* hexagonal La2O3 (P-3m1), Al on La's site next to interstitial H, charge -1, atom: O with 5 La at 2.41 to 2.87 Å, 3.6 Å from the defect: DFT-r2SCAN net Bader charge on O in the ground state -1.41 e, change in O Bader charge relative to the perfect crystal 0.03 e
* monoclinic HfO2 (P21/c), Ba on Hf's site next to Ta on Hf's site, charge -1, atom: O with 1 Ta at 1.93 Å, 1 Hf at 1.97 Å, 1 O at 2.32 Å and 1 Ba at 2.36 Å, 1.9 Å from the defect: DFT-r2SCAN net Bader charge on O in the ground state -1.24 e, change in O Bader charge relative to the perfect crystal 0.05 e
* clean monoclinic ZrO2(-111) surface, surface O atom (bonded to 2 Zr, and to Zr of the adsorbate; 0.1 Å above the adsorbate-free surface's top heavy atom) beside intact adsorbed Zr(NMe2)4, θ = 0.75 nm⁻²: r²SCAN on r²SCAN+rVV10 geometries (remark: at best metastable, as a reacted form is lower) net Bader charge of the oxygen atom in the ground state -1.31 e, q_Bader(O) with the core hole (hole charge included) -0.81 e
* alpha-Al2O3 (R-3c), Hf on Al's site next to interstitial O, charge +1, atom: O with 1 O at 1.43 Å and 3 Al at 1.87 to 1.99 Å, bonded to the defect's own O: DFT-r2SCAN net Bader charge on O in the ground state -0.94 e, change in O Bader charge relative to the perfect crystal 0.73 e